Relaxed structures from a DFT study of these cases:
- a 2-atom Zn cluster on TiN(111), with a full layer of O in the places of the next N
- a single Zn adatom on TiN(111), with a full layer of O in the places of the next N
- a 3-atom Zn cluster on TiN(111), with a full layer of O in the places of the next N
- a 4-atom Zn cluster on TiN(111), with a full layer of O in the places of the next N
- a 5-atom Zn cluster on TiN(111), with a full layer of O in the places of the next N
- a 6-atom Zn cluster on TiN(111), with a full layer of O in the places of the next N

They can include metastable forms and reference structures, such as a clean host or a free molecule. Learned potentials proposed many of the starting structures, and made any amorphous part.

A slab (N36O24Ti48Zn3, net moment 0.3 μB), relaxed in PBEsol with the first 48 atoms held:
111
Lattice="10.3475 0 0 -5.1737 8.9612 0 0 0 27.7" pbc="T T F"
O 1.725 0 2
O 6.898 0 2
O -0.862 1.494 2
O 4.311 1.494 2
O 1.725 2.987 2
O 6.898 2.987 2
O -0.862 4.481 2
O 4.311 4.481 2
O -3.449 5.974 2
O 1.725 5.974 2
O -0.862 7.468 2
O 4.311 7.468 2
Ti 3.449 0 2.95
Ti 8.623 0 2.95
Ti 0.862 1.494 2.95
Ti 6.036 1.494 2.95
Ti -1.725 2.987 2.95
Ti 3.449 2.987 2.95
Ti 0.862 4.481 2.95
Ti 6.036 4.481 2.95
Ti -1.725 5.974 2.95
Ti 3.449 5.974 2.95
Ti -4.312 7.468 2.95
Ti 0.862 7.468 2.95
N 0 0 4.17
N 5.174 0 4.17
N 2.587 1.494 4.17
N 7.761 1.494 4.17
N 0 2.987 4.17
N 5.174 2.987 4.17
N -2.587 4.481 4.17
N 2.587 4.481 4.17
N 0 5.974 4.17
N 5.174 5.974 4.17
N -2.587 7.468 4.17
N 2.587 7.468 4.17
Ti 1.725 0 5.389
Ti 6.898 0 5.389
Ti -0.862 1.494 5.389
Ti 4.311 1.494 5.389
Ti 1.725 2.987 5.389
Ti 6.898 2.987 5.389
Ti -0.862 4.481 5.389
Ti 4.311 4.481 5.389
Ti -3.449 5.974 5.389
Ti 1.725 5.974 5.389
Ti -0.862 7.468 5.389
Ti 4.311 7.468 5.389
N 3.448 0 6.594
N 8.625 0 6.59
N 0.866 1.493 6.598
N 6.035 1.495 6.591
N -1.724 2.988 6.594
N 3.448 2.99 6.598
N 0.86 4.478 6.598
N 6.034 4.483 6.598
N -1.726 5.971 6.598
N 3.45 5.973 6.595
N -4.308 7.468 6.598
N 0.861 7.466 6.591
Ti 5.173 0 7.789
Ti 10.34 0 7.802
Ti 2.594 1.492 7.807
Ti 7.761 1.494 7.788
Ti -0.005 2.981 7.807
Ti 5.178 2.98 7.802
Ti 2.584 4.488 7.807
Ti 7.758 4.473 7.807
Ti 0.004 5.981 7.803
Ti 5.169 5.98 7.807
Ti -2.579 7.469 7.807
Ti 2.587 7.467 7.789
N 1.732 0 9.037
N 6.898 0 8.995
N -0.855 1.506 9.021
N 4.297 1.494 9.021
N 1.725 2.987 9.036
N 6.905 2.999 9.021
N -0.866 4.474 9.037
N 4.308 4.487 9.037
N -3.449 5.974 9.036
N 1.732 5.962 9.022
N -0.877 7.468 9.022
N 4.319 7.455 9.021
Ti 8.659 0 10.153
Ti 6.018 1.525 10.153
Ti 0.844 7.437 10.154
Ti 3.468 0 10.26
Ti 0.875 1.489 10.268
Ti 3.448 3 10.267
Ti 8.614 2.972 10.26
Ti 0.853 4.474 10.267
Ti 6.026 4.489 10.268
Ti -1.726 5.963 10.267
Ti 3.44 5.991 10.26
Ti -4.3 7.474 10.267
O 10.346 0 11.194
O 2.596 1.494 11.204
O -0.004 2.979 11.204
O 5.175 2.986 11.194
O 2.582 4.488 11.204
O 7.755 4.473 11.204
O 0.001 5.976 11.195
O 5.17 5.983 11.204
O -2.578 7.467 11.204
O 5.259 0 11.279
O 7.718 1.42 11.28
O 2.545 7.542 11.279
Zn 6.899 0.001 12.539
Zn 1.712 8.949 14.907
Zn 1.686 8.928 17.483

A slab (N36O24Ti48Zn4), relaxed in r2SCAN+rVV10 with the first 48 atoms held:
112
Lattice="10.3475 0 0 -5.1737 8.9612 0 0 0 27.7" pbc="T T F"
O 1.725 0 2
O 6.898 0 2
O -0.862 1.494 2
O 4.311 1.494 2
O 1.725 2.987 2
O 6.898 2.987 2
O -0.862 4.481 2
O 4.311 4.481 2
O -3.449 5.974 2
O 1.725 5.974 2
O -0.862 7.468 2
O 4.311 7.468 2
Ti 3.449 0 2.95
Ti 8.623 0 2.95
Ti 0.862 1.494 2.95
Ti 6.036 1.494 2.95
Ti -1.725 2.987 2.95
Ti 3.449 2.987 2.95
Ti 0.862 4.481 2.95
Ti 6.036 4.481 2.95
Ti -1.725 5.974 2.95
Ti 3.449 5.974 2.95
Ti -4.312 7.468 2.95
Ti 0.862 7.468 2.95
N 0 0 4.17
N 5.174 0 4.17
N 2.587 1.494 4.17
N 7.761 1.494 4.17
N 0 2.987 4.17
N 5.174 2.987 4.17
N -2.587 4.481 4.17
N 2.587 4.481 4.17
N 0 5.974 4.17
N 5.174 5.974 4.17
N -2.587 7.468 4.17
N 2.587 7.468 4.17
Ti 1.725 0 5.389
Ti 6.898 0 5.389
Ti -0.862 1.494 5.389
Ti 4.311 1.494 5.389
Ti 1.725 2.987 5.389
Ti 6.898 2.987 5.389
Ti -0.862 4.481 5.389
Ti 4.311 4.481 5.389
Ti -3.449 5.974 5.389
Ti 1.725 5.974 5.389
Ti -0.862 7.468 5.389
Ti 4.311 7.468 5.389
N 3.448 0 6.613
N 8.622 0.001 6.611
N 0.863 1.491 6.615
N 6.033 1.495 6.609
N 3.449 2.988 6.612
N 8.624 2.982 6.609
N 0.866 4.477 6.609
N 6.035 4.482 6.607
N -1.725 5.974 6.606
N 3.449 5.977 6.61
N -4.311 7.469 6.613
N 0.862 7.469 6.607
Ti 5.176 0 7.833
Ti 2.593 1.499 7.829
Ti 7.754 1.492 7.835
Ti -0.001 2.989 7.827
Ti 5.174 2.992 7.824
Ti -2.587 4.479 7.814
Ti 2.592 4.485 7.835
Ti 0.001 5.974 7.814
Ti 5.172 5.971 7.833
Ti -2.585 7.463 7.83
Ti 2.582 7.47 7.824
Ti 5.166 8.958 7.829
N -0.863 4.481 9.048
N 1.724 0.001 9.074
N 6.909 -0.001 9.057
N -0.855 1.488 9.065
N 4.308 1.495 9.071
N 1.726 2.978 9.066
N 6.9 2.985 9.054
N 4.306 4.47 9.057
N -3.454 5.987 9.05
N 1.725 5.971 9.053
N -0.872 7.478 9.05
N 4.312 7.471 9.071
Ti 6.037 4.499 10.212
Ti -1.727 5.977 10.23
Ti 0.845 7.475 10.212
Ti 8.619 0.015 10.291
Ti 0.861 1.495 10.323
Ti 6.039 1.465 10.262
Ti 3.437 2.998 10.291
Ti 8.627 2.969 10.266
Ti 0.874 4.467 10.266
Ti 3.472 5.957 10.261
Ti 6.033 7.463 10.328
Ti -1.721 8.96 10.328
O -0.008 2.999 11.248
O -2.583 7.459 11.249
O 2.589 1.491 11.251
O 7.748 1.514 11.261
O 5.194 2.988 11.344
O -2.572 4.479 11.29
O 2.574 4.502 11.261
O -0.006 5.96 11.289
O 5.178 5.968 11.256
O 2.575 7.45 11.344
O 0.003 8.953 11.256
O 5.174 8.958 11.251
Zn 6.025 3.307 13.14
Zn 1.887 6.885 13.136
Zn -2.281 4.549 13.44
Zn -0.211 5.743 13.441

A slab (N36O24Ti48Zn4), relaxed in r2SCAN+rVV10 with the first 48 atoms held:
112
Lattice="10.3475 0 0 -5.1737 8.9612 0 0 0 27.7" pbc="T T F"
O 1.725 0 2
O 6.898 0 2
O -0.862 1.494 2
O 4.311 1.494 2
O 1.725 2.987 2
O 6.898 2.987 2
O -0.862 4.481 2
O 4.311 4.481 2
O -3.449 5.974 2
O 1.725 5.974 2
O -0.862 7.468 2
O 4.311 7.468 2
Ti 3.449 0 2.95
Ti 8.623 0 2.95
Ti 0.862 1.494 2.95
Ti 6.036 1.494 2.95
Ti -1.725 2.987 2.95
Ti 3.449 2.987 2.95
Ti 0.862 4.481 2.95
Ti 6.036 4.481 2.95
Ti -1.725 5.974 2.95
Ti 3.449 5.974 2.95
Ti -4.312 7.468 2.95
Ti 0.862 7.468 2.95
N 0 0 4.17
N 5.174 0 4.17
N 2.587 1.494 4.17
N 7.761 1.494 4.17
N 0 2.987 4.17
N 5.174 2.987 4.17
N -2.587 4.481 4.17
N 2.587 4.481 4.17
N 0 5.974 4.17
N 5.174 5.974 4.17
N -2.587 7.468 4.17
N 2.587 7.468 4.17
Ti 1.725 0 5.389
Ti 6.898 0 5.389
Ti -0.862 1.494 5.389
Ti 4.311 1.494 5.389
Ti 1.725 2.987 5.389
Ti 6.898 2.987 5.389
Ti -0.862 4.481 5.389
Ti 4.311 4.481 5.389
Ti -3.449 5.974 5.389
Ti 1.725 5.974 5.389
Ti -0.862 7.468 5.389
Ti 4.311 7.468 5.389
N 3.447 0 6.616
N 8.622 0 6.606
N 0.863 1.492 6.612
N 6.031 1.495 6.609
N -1.723 2.988 6.608
N 3.45 2.987 6.612
N 0.865 4.479 6.61
N 6.038 4.482 6.61
N -1.723 5.974 6.612
N 3.45 5.973 6.608
N -4.311 7.469 6.612
N 0.857 7.466 6.609
Ti 5.176 0 7.829
Ti 10.342 0 7.83
Ti 2.588 1.5 7.829
Ti 7.759 1.495 7.814
Ti -0.001 2.99 7.833
Ti 5.175 2.993 7.836
Ti -2.583 4.478 7.825
Ti 2.59 4.483 7.826
Ti 0.001 5.968 7.836
Ti 5.173 5.971 7.833
Ti -2.586 7.46 7.829
Ti 2.585 7.466 7.814
N 6.897 0 9.05
N -0.849 1.49 9.048
N 4.325 7.471 9.048
N 1.727 0 9.074
N 4.304 1.49 9.067
N 1.727 2.985 9.072
N 6.894 2.987 9.055
N -0.867 4.491 9.058
N 4.307 4.471 9.058
N -3.447 5.976 9.072
N 1.721 5.975 9.055
N -0.869 7.471 9.067
Ti 8.627 0.001 10.228
Ti -1.707 2.976 10.206
Ti 3.467 5.986 10.206
Ti 3.454 0.002 10.323
Ti 0.86 1.498 10.326
Ti 6.02 1.5 10.271
Ti 3.465 2.981 10.291
Ti 0.838 4.47 10.266
Ti 6.012 4.493 10.267
Ti -1.709 5.982 10.291
Ti 0.847 7.463 10.271
Ti 6.035 7.466 10.326
O 5.188 0 11.249
O 10.336 0 11.249
O 2.583 1.494 11.25
O 7.754 1.482 11.289
O -0.01 2.983 11.257
O 5.194 2.99 11.263
O 2.582 4.498 11.344
O 7.756 4.464 11.344
O 0.02 5.971 11.262
O 5.164 5.979 11.257
O -2.591 7.468 11.25
O 2.58 7.48 11.289
Zn 7.727 3.588 13.14
Zn 2.548 5.374 13.141
Zn 7.769 1.197 13.443
Zn 2.598 7.765 13.442

A slab (N36O24Ti48Zn4), relaxed in r2SCAN+rVV10 with the first 48 atoms held:
112
Lattice="10.3475 0 0 -5.1737 8.9612 0 0 0 27.7" pbc="T T F"
O 1.725 0 2
O 6.898 0 2
O -0.862 1.494 2
O 4.311 1.494 2
O 1.725 2.987 2
O 6.898 2.987 2
O -0.862 4.481 2
O 4.311 4.481 2
O -3.449 5.974 2
O 1.725 5.974 2
O -0.862 7.468 2
O 4.311 7.468 2
Ti 3.449 0 2.95
Ti 8.623 0 2.95
Ti 0.862 1.494 2.95
Ti 6.036 1.494 2.95
Ti -1.725 2.987 2.95
Ti 3.449 2.987 2.95
Ti 0.862 4.481 2.95
Ti 6.036 4.481 2.95
Ti -1.725 5.974 2.95
Ti 3.449 5.974 2.95
Ti -4.312 7.468 2.95
Ti 0.862 7.468 2.95
N 0 0 4.17
N 5.174 0 4.17
N 2.587 1.494 4.17
N 7.761 1.494 4.17
N 0 2.987 4.17
N 5.174 2.987 4.17
N -2.587 4.481 4.17
N 2.587 4.481 4.17
N 0 5.974 4.17
N 5.174 5.974 4.17
N -2.587 7.468 4.17
N 2.587 7.468 4.17
Ti 1.725 0 5.389
Ti 6.898 0 5.389
Ti -0.862 1.494 5.389
Ti 4.311 1.494 5.389
Ti 1.725 2.987 5.389
Ti 6.898 2.987 5.389
Ti -0.862 4.481 5.389
Ti 4.311 4.481 5.389
Ti -3.449 5.974 5.389
Ti 1.725 5.974 5.389
Ti -0.862 7.468 5.389
Ti 4.311 7.468 5.389
N 0.864 1.493 6.61
N 6.038 1.49 6.601
N -1.721 2.985 6.608
N 3.446 2.989 6.605
N 0.862 4.484 6.614
N 6.035 4.484 6.604
N -1.725 5.973 6.61
N 3.446 5.979 6.616
N -4.313 7.469 6.614
N 0.861 7.464 6.612
N -1.725 8.957 6.608
N 3.453 8.96 6.612
Ti 0.003 0.007 7.844
Ti 5.181 0.004 7.821
Ti 2.592 1.492 7.816
Ti 7.754 1.488 7.821
Ti 0.002 2.983 7.834
Ti 5.175 2.985 7.799
Ti 2.593 4.474 7.828
Ti 7.758 4.476 7.815
Ti -0.008 5.975 7.843
Ti 5.176 5.965 7.829
Ti -2.584 7.464 7.835
Ti 2.58 7.48 7.841
N 4.304 1.499 9.03
N 6.898 2.997 9.03
N 4.305 4.493 9.049
N 1.711 0.001 9.063
N -0.85 1.482 9.063
N 1.723 2.988 9.069
N -0.855 4.494 9.063
N -3.448 5.976 9.069
N 1.724 5.979 9.081
N -0.858 7.452 9.064
N 4.308 7.471 9.081
N 1.733 8.948 9.061
Ti 6.042 1.485 10.169
Ti -1.675 2.987 10.205
Ti 3.458 3.012 10.233
Ti 6.012 4.488 10.236
Ti -1.748 8.92 10.206
Ti 8.621 0.028 10.309
Ti 0.891 1.501 10.315
Ti 0.869 4.496 10.332
Ti -1.743 5.955 10.316
Ti 3.433 6.009 10.331
Ti 0.84 7.486 10.307
Ti 6.023 7.473 10.327
O 0.01 2.991 11.245
O 2.599 4.481 11.242
O 5.168 5.963 11.243
O -2.592 7.461 11.246
O 0.01 0.008 11.255
O 5.125 0.071 11.316
O 2.682 1.486 11.323
O 7.725 1.572 11.316
O 5.199 2.943 11.317
O 7.721 4.395 11.323
O -0.01 5.969 11.255
O 2.578 7.484 11.255
Zn 4.25 1.317 12.747
Zn 7.091 2.952 12.749
Zn 4.481 1.833 15.096
Zn 6.527 3.011 15.098

A slab (N36O24Ti48Zn4), relaxed in RPBE with the first 48 atoms held:
112
Lattice="10.3475 0 0 -5.1737 8.9612 0 0 0 27.7" pbc="T T F"
O 1.725 0 2
O 6.898 0 2
O -0.862 1.494 2
O 4.311 1.494 2
O 1.725 2.987 2
O 6.898 2.987 2
O -0.862 4.481 2
O 4.311 4.481 2
O -3.449 5.974 2
O 1.725 5.974 2
O -0.862 7.468 2
O 4.311 7.468 2
Ti 3.449 0 2.95
Ti 8.623 0 2.95
Ti 0.862 1.494 2.95
Ti 6.036 1.494 2.95
Ti -1.725 2.987 2.95
Ti 3.449 2.987 2.95
Ti 0.862 4.481 2.95
Ti 6.036 4.481 2.95
Ti -1.725 5.974 2.95
Ti 3.449 5.974 2.95
Ti -4.312 7.468 2.95
Ti 0.862 7.468 2.95
N 0 0 4.17
N 5.174 0 4.17
N 2.587 1.494 4.17
N 7.761 1.494 4.17
N 0 2.987 4.17
N 5.174 2.987 4.17
N -2.587 4.481 4.17
N 2.587 4.481 4.17
N 0 5.974 4.17
N 5.174 5.974 4.17
N -2.587 7.468 4.17
N 2.587 7.468 4.17
Ti 1.725 0 5.389
Ti 6.898 0 5.389
Ti -0.862 1.494 5.389
Ti 4.311 1.494 5.389
Ti 1.725 2.987 5.389
Ti 6.898 2.987 5.389
Ti -0.862 4.481 5.389
Ti 4.311 4.481 5.389
Ti -3.449 5.974 5.389
Ti 1.725 5.974 5.389
Ti -0.862 7.468 5.389
Ti 4.311 7.468 5.389
N 3.448 0 6.647
N 8.621 0 6.639
N 0.862 1.493 6.644
N 6.032 1.494 6.641
N -1.723 2.987 6.64
N 3.451 2.989 6.644
N 0.865 4.479 6.641
N 6.038 4.482 6.642
N -1.723 5.973 6.644
N 3.45 5.974 6.64
N -4.311 7.469 6.644
N 0.859 7.467 6.641
Ti 5.177 0 7.884
Ti 10.342 0 7.883
Ti 2.587 1.501 7.88
Ti 7.759 1.495 7.872
Ti 0 2.99 7.886
Ti 5.177 2.992 7.89
Ti -2.585 4.477 7.879
Ti 2.589 4.484 7.879
Ti 0.003 5.969 7.89
Ti 5.174 5.971 7.886
Ti -2.587 7.46 7.88
Ti 2.585 7.467 7.872
N 1.727 0 9.144
N 6.896 0 9.126
N -0.851 1.491 9.122
N 4.305 1.49 9.138
N 1.727 2.985 9.143
N 6.894 2.987 9.13
N -0.866 4.488 9.13
N 4.308 4.473 9.13
N -3.447 5.976 9.142
N 1.721 5.975 9.13
N -0.869 7.471 9.138
N 4.323 7.471 9.122
Ti 8.623 0 10.326
Ti -1.712 2.976 10.306
Ti 3.462 5.986 10.306
Ti 3.453 0 10.413
Ti 0.858 1.497 10.411
Ti 6.025 1.5 10.366
Ti 3.464 2.981 10.377
Ti 0.842 4.473 10.357
Ti 6.016 4.489 10.357
Ti -1.71 5.981 10.377
Ti 0.852 7.462 10.365
Ti 6.032 7.465 10.411
O 5.181 0 11.373
O 10.341 0 11.374
O 2.584 1.493 11.373
O 7.757 1.483 11.424
O -0.007 2.984 11.38
O 5.186 2.99 11.384
O 0.012 5.971 11.384
O 5.167 5.978 11.38
O -2.59 7.468 11.373
O 2.583 7.478 11.424
O 2.587 4.492 11.471
O 7.76 4.469 11.471
Zn 7.796 3.676 13.387
Zn 2.622 5.285 13.387
Zn 7.833 1.224 13.711
Zn 2.658 7.737 13.711

A slab (N36O24Ti48Zn4), relaxed in PBEsol with the first 48 atoms held:
112
Lattice="10.3475 0 0 -5.1737 8.9612 0 0 0 27.7" pbc="T T F"
O 1.725 0 2
O 6.898 0 2
O -0.862 1.494 2
O 4.311 1.494 2
O 1.725 2.987 2
O 6.898 2.987 2
O -0.862 4.481 2
O 4.311 4.481 2
O -3.449 5.974 2
O 1.725 5.974 2
O -0.862 7.468 2
O 4.311 7.468 2
Ti 3.449 0 2.95
Ti 8.623 0 2.95
Ti 0.862 1.494 2.95
Ti 6.036 1.494 2.95
Ti -1.725 2.987 2.95
Ti 3.449 2.987 2.95
Ti 0.862 4.481 2.95
Ti 6.036 4.481 2.95
Ti -1.725 5.974 2.95
Ti 3.449 5.974 2.95
Ti -4.312 7.468 2.95
Ti 0.862 7.468 2.95
N 0 0 4.17
N 5.174 0 4.17
N 2.587 1.494 4.17
N 7.761 1.494 4.17
N 0 2.987 4.17
N 5.174 2.987 4.17
N -2.587 4.481 4.17
N 2.587 4.481 4.17
N 0 5.974 4.17
N 5.174 5.974 4.17
N -2.587 7.468 4.17
N 2.587 7.468 4.17
Ti 1.725 0 5.389
Ti 6.898 0 5.389
Ti -0.862 1.494 5.389
Ti 4.311 1.494 5.389
Ti 1.725 2.987 5.389
Ti 6.898 2.987 5.389
Ti -0.862 4.481 5.389
Ti 4.311 4.481 5.389
Ti -3.449 5.974 5.389
Ti 1.725 5.974 5.389
Ti -0.862 7.468 5.389
Ti 4.311 7.468 5.389
N 3.448 0 6.601
N 8.622 0 6.593
N 0.863 1.493 6.598
N 6.032 1.495 6.596
N -1.723 2.988 6.595
N 3.451 2.988 6.598
N 0.865 4.48 6.596
N 6.038 4.482 6.596
N -1.723 5.973 6.598
N 3.45 5.973 6.595
N -4.311 7.469 6.598
N 0.858 7.467 6.596
Ti 5.176 0 7.806
Ti 10.343 0 7.807
Ti 2.587 1.501 7.805
Ti 7.759 1.494 7.795
Ti 0 2.99 7.81
Ti 5.176 2.993 7.813
Ti -2.585 4.479 7.805
Ti 2.588 4.482 7.805
Ti 0.002 5.969 7.813
Ti 5.174 5.971 7.81
Ti -2.587 7.461 7.805
Ti 2.585 7.467 7.795
N 1.727 0 9.037
N 6.897 0 9.017
N -0.85 1.491 9.014
N 4.304 1.491 9.032
N 1.727 2.986 9.038
N 6.894 2.987 9.023
N -0.866 4.49 9.024
N 4.308 4.472 9.024
N -3.447 5.976 9.037
N 1.721 5.974 9.023
N -0.87 7.47 9.032
N 4.324 7.471 9.014
Ti 8.63 0 10.186
Ti 6.02 1.498 10.227
Ti -1.706 2.975 10.167
Ti 3.464 2.978 10.247
Ti 0.837 4.471 10.225
Ti 6.011 4.491 10.225
Ti -1.709 5.984 10.247
Ti 3.468 5.986 10.167
Ti 0.847 7.464 10.227
Ti 3.452 0 10.276
Ti 0.86 1.497 10.274
Ti 6.034 7.465 10.274
O 5.186 0 11.205
O 10.337 0 11.205
O 2.584 1.493 11.205
O 7.754 1.48 11.25
O -0.011 2.984 11.214
O 5.191 2.989 11.219
O 0.018 5.972 11.219
O 5.163 5.977 11.214
O -2.59 7.468 11.205
O 2.58 7.481 11.25
O 2.583 4.496 11.303
O 7.756 4.465 11.303
Zn 7.746 3.574 13.095
Zn 2.569 5.388 13.095
Zn 7.786 1.193 13.402
Zn 2.612 7.769 13.402

A slab (N36O24Ti48Zn4), relaxed in RPBE with the first 48 atoms held:
112
Lattice="10.3475 0 0 -5.1737 8.9612 0 0 0 27.7" pbc="T T F"
O 1.725 0 2
O 6.898 0 2
O -0.862 1.494 2
O 4.311 1.494 2
O 1.725 2.987 2
O 6.898 2.987 2
O -0.862 4.481 2
O 4.311 4.481 2
O -3.449 5.974 2
O 1.725 5.974 2
O -0.862 7.468 2
O 4.311 7.468 2
Ti 3.449 0 2.95
Ti 8.623 0 2.95
Ti 0.862 1.494 2.95
Ti 6.036 1.494 2.95
Ti -1.725 2.987 2.95
Ti 3.449 2.987 2.95
Ti 0.862 4.481 2.95
Ti 6.036 4.481 2.95
Ti -1.725 5.974 2.95
Ti 3.449 5.974 2.95
Ti -4.312 7.468 2.95
Ti 0.862 7.468 2.95
N 0 0 4.17
N 5.174 0 4.17
N 2.587 1.494 4.17
N 7.761 1.494 4.17
N 0 2.987 4.17
N 5.174 2.987 4.17
N -2.587 4.481 4.17
N 2.587 4.481 4.17
N 0 5.974 4.17
N 5.174 5.974 4.17
N -2.587 7.468 4.17
N 2.587 7.468 4.17
Ti 1.725 0 5.389
Ti 6.898 0 5.389
Ti -0.862 1.494 5.389
Ti 4.311 1.494 5.389
Ti 1.725 2.987 5.389
Ti 6.898 2.987 5.389
Ti -0.862 4.481 5.389
Ti 4.311 4.481 5.389
Ti -3.449 5.974 5.389
Ti 1.725 5.974 5.389
Ti -0.862 7.468 5.389
Ti 4.311 7.468 5.389
N 8.626 0 6.645
N 0.864 1.493 6.642
N 6.038 1.49 6.635
N -1.721 2.985 6.641
N 3.447 2.989 6.638
N 0.862 4.483 6.646
N 6.035 4.483 6.638
N -1.725 5.973 6.642
N 3.447 5.979 6.648
N -4.313 7.469 6.646
N 0.861 7.464 6.645
N -1.725 8.957 6.641
Ti 0.003 0.006 7.897
Ti 5.179 0.003 7.877
Ti 2.592 1.492 7.872
Ti 7.755 1.49 7.877
Ti 0.002 2.984 7.888
Ti 5.176 2.984 7.859
Ti 2.591 4.475 7.882
Ti 7.759 4.476 7.871
Ti -0.007 5.974 7.896
Ti 5.176 5.967 7.882
Ti -2.585 7.464 7.888
Ti 2.58 7.479 7.894
N 1.712 -0.001 9.136
N -0.85 1.483 9.136
N 4.304 1.497 9.105
N 1.724 2.988 9.141
N 6.899 2.995 9.105
N -0.855 4.492 9.136
N 4.305 4.492 9.124
N -3.449 5.975 9.141
N -0.859 7.451 9.137
N 1.731 8.95 9.136
N 1.723 5.979 9.152
N 4.308 7.472 9.152
Ti 6.039 1.489 10.274
Ti -1.686 2.986 10.301
Ti 3.456 3.005 10.33
Ti 6.018 4.485 10.332
Ti -1.743 8.927 10.302
Ti 8.623 0.022 10.4
Ti 0.883 1.5 10.406
Ti 0.867 4.492 10.421
Ti -1.74 5.96 10.406
Ti 3.435 6.003 10.422
Ti 0.844 7.48 10.399
Ti 6.025 7.471 10.417
O 0.008 0.006 11.384
O 5.13 0.059 11.444
O 7.732 1.562 11.444
O 0.008 2.988 11.372
O 5.192 2.955 11.429
O 2.596 4.48 11.369
O -0.009 5.97 11.384
O 5.17 5.965 11.369
O -2.591 7.461 11.373
O 2.579 7.481 11.383
O 2.671 1.484 11.455
O 7.727 4.403 11.455
Zn 4.24 1.283 12.987
Zn 7.125 2.943 12.989
Zn 4.493 1.708 15.451
Zn 6.629 2.938 15.453

A slab (N36O24Ti48Zn4), relaxed in PBEsol with the first 48 atoms held:
112
Lattice="10.3475 0 0 -5.1737 8.9612 0 0 0 27.7" pbc="T T F"
O 1.725 0 2
O 6.898 0 2
O -0.862 1.494 2
O 4.311 1.494 2
O 1.725 2.987 2
O 6.898 2.987 2
O -0.862 4.481 2
O 4.311 4.481 2
O -3.449 5.974 2
O 1.725 5.974 2
O -0.862 7.468 2
O 4.311 7.468 2
Ti 3.449 0 2.95
Ti 8.623 0 2.95
Ti 0.862 1.494 2.95
Ti 6.036 1.494 2.95
Ti -1.725 2.987 2.95
Ti 3.449 2.987 2.95
Ti 0.862 4.481 2.95
Ti 6.036 4.481 2.95
Ti -1.725 5.974 2.95
Ti 3.449 5.974 2.95
Ti -4.312 7.468 2.95
Ti 0.862 7.468 2.95
N 0 0 4.17
N 5.174 0 4.17
N 2.587 1.494 4.17
N 7.761 1.494 4.17
N 0 2.987 4.17
N 5.174 2.987 4.17
N -2.587 4.481 4.17
N 2.587 4.481 4.17
N 0 5.974 4.17
N 5.174 5.974 4.17
N -2.587 7.468 4.17
N 2.587 7.468 4.17
Ti 1.725 0 5.389
Ti 6.898 0 5.389
Ti -0.862 1.494 5.389
Ti 4.311 1.494 5.389
Ti 1.725 2.987 5.389
Ti 6.898 2.987 5.389
Ti -0.862 4.481 5.389
Ti 4.311 4.481 5.389
Ti -3.449 5.974 5.389
Ti 1.725 5.974 5.389
Ti -0.862 7.468 5.389
Ti 4.311 7.468 5.389
N 8.627 0 6.599
N 0.864 1.493 6.597
N 6.038 1.49 6.59
N -1.721 2.985 6.595
N 3.447 2.989 6.593
N 0.862 4.483 6.6
N 6.035 4.484 6.592
N -1.725 5.973 6.597
N 3.446 5.979 6.602
N -4.313 7.47 6.6
N 0.861 7.464 6.599
N -1.724 8.957 6.595
Ti 0.003 0.007 7.82
Ti 5.18 0.002 7.801
Ti 2.592 1.492 7.797
Ti 7.756 1.489 7.801
Ti 0.003 2.983 7.811
Ti 5.175 2.985 7.782
Ti 2.591 4.475 7.805
Ti 7.758 4.476 7.796
Ti -0.008 5.975 7.82
Ti 5.176 5.967 7.805
Ti -2.585 7.463 7.812
Ti 2.58 7.48 7.817
N 1.712 0 9.029
N -0.847 1.483 9.03
N 4.304 1.497 8.998
N 1.724 2.988 9.034
N 6.899 2.996 8.998
N -0.855 4.492 9.029
N 4.305 4.493 9.014
N -3.449 5.974 9.034
N 1.722 5.981 9.044
N -0.86 7.45 9.031
N 4.307 7.473 9.044
N 1.732 8.948 9.027
Ti 6.041 1.486 10.13
Ti -1.679 2.986 10.167
Ti 3.455 3.01 10.192
Ti 6.014 4.489 10.193
Ti -1.746 8.922 10.168
Ti 8.622 0.023 10.264
Ti 0.887 1.5 10.27
Ti 0.867 4.493 10.284
Ti -1.742 5.958 10.27
Ti 3.434 6.005 10.283
Ti 0.843 7.482 10.262
Ti 6.025 7.471 10.28
O 0.008 0.006 11.212
O 0.01 2.989 11.204
O 2.596 4.481 11.199
O -0.009 5.969 11.212
O 5.168 5.965 11.199
O -2.592 7.46 11.204
O 2.58 7.48 11.211
O 5.129 0.066 11.278
O 2.679 1.486 11.288
O 7.727 1.565 11.277
O 5.195 2.95 11.271
O 7.721 4.397 11.288
Zn 4.267 1.329 12.694
Zn 7.071 2.943 12.697
Zn 4.5 1.786 15.061
Zn 6.557 2.97 15.063
